Computed values

| Formula | Symmetry | Functional | Result |
|---|---|---|---|
| potassium manganese iridium oxide (K2MnIrO6) | R3 | r2SCAN | largest atomic moment 2.42 μB; magnetisation 0.00 T |
| intermetallic CaAuCd | P-62m | r2SCAN | shear modulus 20 GPa; Young's modulus 53 GPa |
| K3Bi2O2F5 | Cmc21 | r2SCAN | energy of formation -2.38 eV/atom |
| MgPo | F-43m | r2SCAN+rVV10 | net moment 0.00 μB/atom |
| HfCuSiSb | P4/nmm | r2SCAN | net moment 0.00 μB/atom |
| MgAl2Se4 | P3m1 | HSEsol | calculated band gap 0.33 eV |
| Zr2SiN3Cl3 | P31m | r2SCAN+rVV10 | density 3.93 g/cm³; energy above competing phases 369 meV/atom; cohesive energy 5.50 eV/atom |
| Ba2Cu3O4Br2 | I4/mmm | r2SCAN+rVV10 | energy of formation -1.68 eV/atom |